Computed values

Q: What does r²SCAN give for cubic intermetallic FeZn$_{3}$ (Pm$\bar{3}$m)?
A: The G is 57.5 GPa, the Young's modulus of elasticity is 149 GPa, the Poisson's coefficient ν is 0.29, the ρ is 8.04 g cm⁻³, the incompressibility K is 120 GPa and the A$_{U}$ is 0.79.

Task: estimate the r²SCAN result for monoclinic NaMnHfS$_{4}$ (sodium manganese hafnium sulfide) (Cm).
Answer: μ$_{0M}$ 0.30 T and DOS spin polarization at E$_{F}$ 100 %

Q: What does r²SCAN give for UWC2 (Pnma)?
A: The G is 154 GPa, the Young's modulus of elasticity is 384 GPa, the Poisson's coefficient ν is 0.25, the ρ is 14.6 g cm⁻³, the incompressibility K is 251 GPa and the A$_{U}$ is 0.11.

Task: estimate the r2SCAN+SOC result for tetragonal intermetallic MoMnPt$_{6}$ (P4/mmm).
Answer: anisotropy constant K 1.14 MJ/m³, magneto-crystalline anisotropy energy E$_{MCA}$ 0.87 meV per magnetic atom, μ₀H_K 5.2 T, magnetic hardness parameter 2.15, upper bound on (BH)_max 62 kJ/m³ and spin contribution to the magnetization 0.56 T